A (10$\bar{1}$7) slab of calcite-type ScBO$_{3}$ (terminated by half a plane of ScO$_{2}$, with BO beneath) was studied in r2SCAN, where its surface energy equals 1.2 J/m2.
Within r2SCAN with HSE06 band edges, $\mathrm{H_{i}}$ in orthorhombic Li$_{2}$PdO$_{2}$ (Immm, No. 71) is found to have a zero phonon line (hole capture at charge 0) of 1.97 eV, a relaxation energy (hole capture at charge 0) of 0.88 eV, an emission peak if radiative (hole capture at charge 0) of 1.09 eV and an emission width at 300 K (hole capture at charge 0) of 0.65 eV.
Within r2SCAN+rVV10, monoclinic PtGeSe$_{4}$ (C2/m, No. 12) is found to have a layer electron affinity of 4.75 eV, a layer thickness between outermost nuclei of 2.89 Å, a layer spacing in the crystal of 5.80 Å and a shortest contact between layers of 3.62 Å.
A (001) slab of tetragonal CaFe$_{2}$Si$_{2}$ (I4/mmm, No. 139) (terminated by half a plane of Ca, with Si beneath) was studied in r2SCAN, where its moment within spheres of topmost atoms (Fe) equals 2.34 μB.
Within r2SCAN with HSE06 band edges, $\mathrm{v_{F}}$ in monoclinic SrSc$_{2}$F$_{8}$ (C2/m, No. 12) (4i site at (0.39, 0, 0.22)) is found to have an emission width at 300 K (hole capture at charge 0) of 0.79 eV.
Within r2SCAN, a neutral Co vacancy in Sc3Co2Ge3 (Cmcm) (Co-rich) is found to have a unrelaxed formation energy of 1.17 eV and a change of net moment of 1.3 μB.
$\mathrm{v_{Se}}$ in monoclinic YCuSe$_{2}$ (C2/m, No. 12) (4i site at (0.38, 0, 0.71)) was studied in r2SCAN with HSE06 band edges (remark: further charges may be stable), where its emission width at 300 K (electron capture at charge +2) equals 0.36 eV.
$\mathrm{F_{S}}$ in monoclinic SiS$_{2}$ (P2$_{1}$/c, No. 14) (site multiplicity 4, Wyckoff letter e, coordinates 0.25 0.14 0.49) was studied in HSE06, where its transition level above valence band (+1/0) equals 2.20 eV, its transition level below conduction band (+1/0) equals 1.88 eV, its transition level above valence band (0/-1) equals 2.55 eV and its transition level below conduction band (0/-1) equals 1.53 eV.